Simulation summary

## Ba2AuP [Fm-3m]
vdW-DF2 results
elastic constant C44: 11.54 GPa
Poisson's ratio (Hill average): 0.288
longitudinal speed of sound in a polycrystal: 3.080 km/s
transverse speed of sound in a polycrystal: 1.681 km/s
elastic Debye temperature: 173.0 K